monoclinic iron cobalt tin silicide (FeCoSnSi3) [C2, No. 5]; PBEsol; mean Sn–neighbor distance (15 nearest neighbors): 2.851 Å; mean Si–neighbor distance (15 nearest neighbors): 2.841 Å